- AlN(0001), with NH2 on three in four of the top Al atoms and NH3 on the rest, recoil ejection of NH2 from the surface, kick along the outward normal to the group NH2 as a whole, which has 1 N-Al bond to the surface and whose N lies 0.57 Å below the highest atom, 1.00 nm² cell at 0 K, one trajectory after a recoil of 5.31 eV: r2SCAN molecular dynamics NH₂ restoring force (t = 75.41 fs) 0.31 eV/Å, NH₂ restoring force (t = 93.41 fs) 0.22 eV/Å